DFT results

When an O atom (bonded to 1 In and 3 Zn; 3.28 Å from the defect) at an O vacancy (charge +2; the missing O was bonded to 1 In, 1 Ga and 2 Zn; nearest metals In at 2.2 Å, Ga at 2.4 Å, Zn at 2.4 Å, Zn at 2.5 Å and In at 3.6 Å) in amorphous InGaZnO4 (cooled at 270 K/ps) is calculated with r2SCAN (remark: not checked against measurements; a learned potential made the glass; without the cell's charged background, about 0.2 eV higher per unit of positive charge; with the core hole its sign may differ), the O 1s XPS binding energy shift (initial-state approximation) referenced to the mean of all O sites in the defect-free film is -0.11 eV and the defect-induced initial-state shift in the O 1s binding energy of the same atom is 0.09 eV.

We ran r2SCAN on an O atom (bonded to 1 In and 3 Zn; 2.46 Å from the defect) at interstitial H (charge +1; as a hydroxyl; nearest metals Zn at 2.4 Å, Zn at 2.4 Å, Zn at 2.5 Å, Zn at 2.9 Å and Zn at 2.9 Å) in amorphous In-Zn mixed oxide with a molar In-to-Zn ratio of 1:3 (remark: not checked against measurements; a learned potential made the glass; without the cell's charged background, about 0.2 eV higher per unit of positive charge; with the core hole its sign may differ) and found that its O 1s XPS binding energy shift (initial-state approximation) referenced to the mean of all O sites in the defect-free film is 0.03 eV and its defect-induced initial-state shift in the O 1s binding energy of the same atom is 0.27 eV.

When an O atom (bonded to 3 In and 1 Zn; 2.69 Å from the defect) at an O vacancy (charge +2; the missing O was bonded to 3 In; nearest metals In at 2.2 Å, In at 2.9 Å, In at 3.0 Å, Zn at 3.1 Å and Ga at 3.6 Å) in amorphous In-Ga-Zn-O (In:Ga:Zn = 2:1:2) is calculated with r2SCAN (remark: not checked against measurements; a learned potential made the glass; without the cell's charged background, about 0.2 eV higher per unit of positive charge; with the core hole its sign may differ), the O 1s XPS binding energy shift (initial-state approximation) referenced to the mean of all O sites in the defect-free film is 0.36 eV and the defect-induced initial-state shift in the O 1s binding energy of the same atom is 0.42 eV.

We ran r2SCAN on an O atom (bonded to 4 Ga; 2.29 Å from the defect) at interstitial H (charge -1; as a hydroxyl; nearest metals Ga at 2.4 Å, Ga at 2.5 Å, Ga at 2.5 Å, Ga at 2.6 Å and Ga at 2.9 Å) in Ga₂O₃ in the amorphous state (remark: not checked against measurements; a learned potential made the glass; metals trap two of the electrons, and in HSE06 such forms are almost never as stable as charge +1; without the cell's charged background, about 0.2 eV higher per unit of positive charge; with the core hole its sign may differ) and found that its O 1s XPS binding energy shift (initial-state approximation) referenced to the mean of all O sites in the defect-free film is 0.24 eV and its defect-induced initial-state shift in the O 1s binding energy of the same atom is 0.02 eV.

We ran r2SCAN on an O atom (bonded to 4 In; to 3 In and 1 Zn without the defect; 2.59 Å from the defect) at an O vacancy holding two H (charge 0; as two H on metals; the missing O was bonded to 3 In and 1 Zn; nearest metals In at 2.0 Å, In at 2.5 Å, Zn at 2.5 Å, In at 2.7 Å and In at 2.8 Å) in amorphous In-Ga-Zn-O (In:Ga:Zn = 5:1:3) (remark: not checked against measurements; a learned potential made the glass; includes a lasting rearrangement of the glass; with the core hole its sign may differ) and found that its O 1s XPS binding energy shift (initial-state approximation) referenced to the mean of all O sites in the defect-free film is 0.03 eV and its defect-induced initial-state shift in the O 1s binding energy of the same atom is -0.16 eV.

When an O atom (bonded to 3 In and 1 Zn; 3.14 Å from the defect) at an O vacancy (charge 0; the missing O was bonded to 4 In; nearest metals In at 2.0 Å, In at 2.0 Å, In at 2.5 Å, In at 3.0 Å and Zn at 3.4 Å) in amorphous In-Ga-Zn-O (In:Ga:Zn = 10:1:1) is calculated with r2SCAN (remark: not checked against measurements; a learned potential made the glass; it may ionize in a larger cell; with the core hole its sign may differ), the O 1s XPS binding energy shift (initial-state approximation) referenced to the mean of all O sites in the defect-free film is 0.47 eV and the defect-induced initial-state shift in the O 1s binding energy of the same atom is -0.06 eV.

We ran r2SCAN on an O atom (bonded to 4 Zn; 2.89 Å from the defect) at interstitial H (charge +1; as a hydroxyl; nearest metals Zn at 2.4 Å, Zn at 2.5 Å, Zn at 2.5 Å, Zn at 2.6 Å and Zn at 2.7 Å) in amorphous In-Zn oxide (In:Zn = 1:5) (remark: not checked against measurements; a learned potential made the glass; includes a lasting rearrangement of the glass; without the cell's charged background, about 0.2 eV higher per unit of positive charge; with the core hole its sign may differ) and found that its O 1s XPS binding energy shift (initial-state approximation) referenced to the mean of all O sites in the defect-free film is -0.10 eV and its defect-induced initial-state shift in the O 1s binding energy of the same atom is 0.22 eV.

When an O atom (neighbours In at 2.04 Å (which has 5 O), In at 2.12 Å (6 O), In at 2.13 Å (5 O); 2.6 Å from the defect) at an O vacancy (charge +2; the missing O was bonded to 4 In; nearest metals In at 2.3 Å, In at 2.5 Å, In at 2.5 Å, In at 2.6 Å and In at 3.1 Å) in In₂O₃ in the amorphous state is calculated with r2SCAN (remark: not checked against measurements; a learned potential made the glass; without the cell's charged background, about 0.2 eV higher per unit of positive charge; with the core hole its sign may differ), the O 1s XPS binding energy shift (initial-state approximation) referenced to the mean of all O sites in the defect-free film is 0.01 eV and the defect-induced initial-state shift in the O 1s binding energy of the same atom is 0.59 eV.